Q: What does r2SCAN molecular dynamics give for the recoil ejection of Cl from the surface of GaN(0001) at an Cl coverage of 3/4 relative to the outermost Ga atoms (1.05 nm² slab at 0 K, outermost Cl with 1 bond to substrate Ga, launched at 4.642 eV along the outward normal, single run)?
A: The rise of the Cl (at 10.46 fs) is 0.51 Å, the rise of the Cl (at 23.32 fs) is 1.04 Å, the rise of the Cl (at 38.99 fs) is 1.57 Å, the rise of the Cl (at 55.83 fs) is 2.03 Å and the rise of the Cl (at 75.48 fs) is 2.50 Å.